Calculated properties

vacuum-separated HfO2 (101) slab containing 8 cation planes and constructed from the nonpolar orthorhombic structure (space group Pbcn), clean slab, indexed to a 4.9 × 5.7 × 5.2 Å bulk cell by r2SCAN+rVV10 (remark: not checked against measurements) → surface stress component parallel to the 5.71 Å lattice vector (positive = tensile) 3.35 N/m, surface stress perpendicular to the 5.71 Å cell edge (tensile positive) 5.80 N/m, magnitude of the surface shear stress along the 5.71 Å cell edge 0.06 N/m